Sb3 Sc5 Te2 (Immm), spin-orbit: if heavy by Eliashberg theory (on r2SCAN's linear response, with PBEsol's spin-orbit correction) => superconducting temperature by isotropic Eliashberg theory in r2SCAN, with any correction for spin-orbit coupling 0.0 K, superconducting temperature by anisotropic Eliashberg theory in r2SCAN, with any correction for spin-orbit coupling 0.0 K, electron-phonon coupling λ in r2SCAN, with any correction for spin-orbit coupling 0.26, logarithmic mean energy of the phonons that couple in r2SCAN, with any correction for spin-orbit coupling 16.5 meV, Sommerfeld coefficient γ in r2SCAN, with any correction for spin-orbit coupling 12.58 mJ/(mol K²), product of λ and the phonons' mean square energy 94.6 meV²
cubic perovskite BaNbO3 by isotropic Eliashberg theory in r2SCAN => superconducting temperature by isotropic Eliashberg theory in r2SCAN, with any correction for spin-orbit coupling 0.0 K
N2 V3 (R-3c) by isotropic Eliashberg theory in r2SCAN => superconducting temperature by isotropic Eliashberg theory in r2SCAN, with any correction for spin-orbit coupling 9.7 K
rock-salt TiC, spin-orbit: if heavy by isotropic Eliashberg theory in r2SCAN => superconducting temperature by isotropic Eliashberg theory in r2SCAN, with any correction for spin-orbit coupling 0.0 K
pyrite-type RhSe2 by isotropic Eliashberg theory in r2SCAN => superconducting temperature by isotropic Eliashberg theory in r2SCAN, with any correction for spin-orbit coupling 9.6 K
N2 Pr1 Ti1 (Pmmn) by isotropic Eliashberg theory in r2SCAN => superconducting temperature by isotropic Eliashberg theory in r2SCAN, with any correction for spin-orbit coupling 12.0 K
Al1 N4 Ti3 (Pm-3m) by isotropic Eliashberg theory in r2SCAN => superconducting temperature by isotropic Eliashberg theory in r2SCAN, with any correction for spin-orbit coupling 9.7 K
C3 N1 Ti4 (R-3m) by isotropic Eliashberg theory in r2SCAN => superconducting temperature by isotropic Eliashberg theory in r2SCAN, with any correction for spin-orbit coupling 0.0 K
Ni3Si (Pm-3m) by isotropic Eliashberg theory in r2SCAN => superconducting temperature by isotropic Eliashberg theory in r2SCAN, with any correction for spin-orbit coupling 0.0 K